Calculated properties

Crystal	Case	Theory	Remark	¹⁷O quadrupole coupling C_Q (eQV_zz/h) [MHz]
low-density amorphous InGaZnO4 (5.24 g/cm³)	O atom (bonded to 3 In and 1 Zn at 1.99 to 2.40 Å), sample 7, generated by quenching, no defect introduced	r2SCAN with semicore states	such values missed their lab check; a learned potential made the glass; the sign means little, as η is near 1	3.26